Computed values

According to transition-state theory on optB88-vdW//r2SCAN+rVV10, the reaction O-H* + Hf(NMe2)4 → O-Hf(NMe2)3* + HNMe2 (Hf(NMe2)4 = tetrakis(dimethylamido)hafnium) at a full inhibitor layer of isopropanol (bound by iPrOH + OH* → C3H7O* + H2O; 5.0 per nm²), less one molecule per cell, on amorphous HfO2 with 6.7 OH per nm² (1.19 nm² cell, gas at 10 Pa) (remark: not checked against measurements; one patch of a glass that a learned potential made; with estimated vibrations) has a log10 of the net rate per site in s⁻¹ at 150 °C, ignoring competing reactions of -24.3, a log10 of the net rate per site in s⁻¹ at 250 °C, ignoring competing reactions of -20.7 and a log10 of the net rate per site in s⁻¹ at 350 °C, ignoring competing reactions of -18.2. According to transition-state theory on optB88-vdW//r2SCAN+rVV10, the reaction Mo(cht)(CO)3 → C10H7MoO3* + H* (by C-H scission, on the surface's metal atoms; Mo(cht)(CO)3 = tricarbonyl(cycloheptatriene)molybdenum) at a full inhibitor layer of 3-hexyne (bound by hexyne → C6H9* + ½ H2; 2.8 per nm²), less one molecule per cell, on clean (100) surface of TiN (1.78 nm² slab cell, gas phase at 10 Pa) (remark: not checked against measurements; from a constrained structure, not a true saddle; other bonds change too; with estimated vibrations) has a log10(k_−1/s⁻¹) for the reverse step at 250 °C of 8.8 and a log10 of the reactive uptake coefficient at 250 °C of -10.0.